First-principles data

Bi₂CdSn₂ (space group I4/mmm, tetragonal); PBEsol; lowest optical phonon at the zone centre (negative if imaginary) -60.48 cm⁻¹
AlCo₂GeMn₂Ti₂ (space group P4̄m2, tetragonal); r2SCAN (remark: doubtful); lowest optical phonon at the zone centre (negative if imaginary) 87.83 cm⁻¹
HfScTi₅Y (space group Amm2, orthorhombic); MACE-MPA-0 (machine-learned potential); lowest optical phonon at the zone centre (negative if imaginary) 68.10 cm⁻¹
GeN₈Si₂Sn₃ (space group Cm, monoclinic); r2SCAN; lowest optical phonon at the zone centre (negative if imaginary) 104.2 cm⁻¹; mean electronic relative permittivity 6.340; long-wavelength refractive index (mean over directions) 2.518
CGaMo₂ (space group R3̄m, rhombohedral); PET-MAD-S 1.6 (machine-learned potential); lowest optical phonon at the zone centre (negative if imaginary) 88.39 cm⁻¹
CuPtAgAl (space group F-43m); HSE06; lowest optical phonon at the zone centre (negative if imaginary) 130.6 cm⁻¹
AgPt₈ (space group I4/mmm, tetragonal); SevenNet-l3i5 (machine-learned potential); lowest optical phonon at the zone centre (negative if imaginary) 77.78 cm⁻¹
As₄BePbSn₂ (space group I4̄, tetragonal); PET-MAD-S 1.6 (machine-learned potential); lowest optical phonon at the zone centre (negative if imaginary) 43.86 cm⁻¹
CuFe₂Ni₉ (space group P4/mmm, tetragonal); PET-OMat-S (machine-learned potential); lowest optical phonon at the zone centre (negative if imaginary) 110.7 cm⁻¹
C6H2Br2N2O (space group P212121), at 4 GPa; rVV10; lowest optical phonon at the zone centre (negative if imaginary) 25.51 cm⁻¹
BeAg2GeTe4 (space group Ama2); PET-MAD-S 1.6 (machine-learned potential); lowest optical phonon at the zone centre (negative if imaginary) 24.96 cm⁻¹
Ag₂Ga₂ScSr (space group P3̄m1, trigonal); PBEsol; lowest optical phonon at the zone centre (negative if imaginary) 74.07 cm⁻¹
C₂N₂O₆S₂ (space group C2/c, monoclinic), at a pressure of 6 GPa; HSE06+D3(BJ); lowest optical phonon at the zone centre (negative if imaginary) 81.95 cm⁻¹
BiCa₂IrO₆ (space group R3̄, rhombohedral); r2SCAN; lowest optical phonon at the zone centre (negative if imaginary) 120.7 cm⁻¹
GeNScTi (space group P3̄m1, trigonal); HSE06; lowest optical phonon at the zone centre (negative if imaginary) 88.91 cm⁻¹
CuP₂Si (space group Ima2, orthorhombic); MACE-MPA-0 (machine-learned potential); lowest optical phonon at the zone centre (negative if imaginary) 56.40 cm⁻¹
CS₁₄ (space group R3̄m, rhombohedral), at a pressure of 4.5 GPa; rVV10; lowest optical phonon at the zone centre (negative if imaginary) 38.41 cm⁻¹
As₇Ga₅In₂ (space group R3m, rhombohedral); PET-OMat-S+D3(BJ) (machine-learned potential); lowest optical phonon at the zone centre (negative if imaginary) 28.14 cm⁻¹
Re5Fe3 (space group Cmmm); r2SCAN; lowest optical phonon at the zone centre (negative if imaginary) 83.45 cm⁻¹
Ir4Co5Ni (space group P-6m2); MACE-MPA-0 (machine-learned potential); lowest optical phonon at the zone centre (negative if imaginary) 31.87 cm⁻¹
C₆H₁₆Cu₂N₂O₁₂ (space group P1̄, triclinic), at a pressure of 0.5 GPa; HSE06+D3(BJ); lowest optical phonon at the zone centre (negative if imaginary) 54.44 cm⁻¹
Br₅C₂Cl₆SeTa (space group Cmc2₁, orthorhombic); rVV10; lowest optical phonon at the zone centre (negative if imaginary) 13.14 cm⁻¹
ZrGeO₄ (zirconium germanate) (space group Cmmm, orthorhombic); LDA; lowest optical phonon at the zone centre (negative if imaginary) 98.43 cm⁻¹
C₆H₄BCl₃N₂S (space group C2/m, monoclinic); rVV10; lowest optical phonon at the zone centre (negative if imaginary) 52.76 cm⁻¹